[DD-PBE0] H interstitial in amorphous In-Ga-Zn-O (In:Ga:Zn = 1:2:1), independent structural model 6 with 171 atoms (remark: a learned potential made the glass; not checked against measurements): transition level below conduction band (+1/-1, between each charge's most stable site, counting only the hydride at -1) = -0.32 eV, transition level below conduction band (+1/-1, between each charge's most stable site) = -0.02 eV